Computed values

Compound, Symmetry, System, measured, Theory, Remark, Result
L12-ordered Fe3Pt, -, -, -, DFT (LDA), doubtful, mean Fermi velocity 2.720 10⁵ m/s
rhombohedral GaMgO4Sc, "R3m, No. 160", "(11-20)-oriented surface, 8.2 Å film", -, DFT-PBE, -, ionization energy 5.5 eV
InAl4P3As2, Cm, "(010) surface, 8.0 Å film", -, PBE+D3(BJ), doubtful: it includes the strain energy of another functional's geometry, surface energy 0.9 J/m2
HfZrO4, Pc, "(010) surface, 15.1 Å film", -, DFT-PBE, -, calculated smallest direct gap 3.579 eV
monoclinic Cd2HfSb4SrZn2, "P2/m, No. 10", -, -, LAK, doubtful: it includes the strain energy of another functional's geometry, energy of formation -0.2 eV/atom
cubic BeCo, "Pm-3m, No. 221", "As on the Be site, 1 in 16", -, DFT-PBEsol, -, density of states within about 0.4 eV of the Fermi level 0.901 states/eV per atom; spin polarisation near the Fermi level -24.68 %; largest spin moment on one atom 0.298 μB
orthorhombic hafnium orthosilicate, "Cmmm, No. 65", "neutral Si-site vacancy, 24-atom cell", -, DFT-PBE, -, net spin moment of the cell 3.979 μB; largest spin moment on one atom 0.515 μB
orthorhombic ordered Hf0.5Ti0.5O2, "Pmma, No. 51", -, "Hf0.5Ti0.5O2 (orthorhombic, Pbcn): optical gap 3.42 eV (film, as deposited, indirect allowed transition, XPS Hf:Ti 0.48:0.52, optical absorption)", DFT-r2SCAN, -, calculated band gap 2.5 eV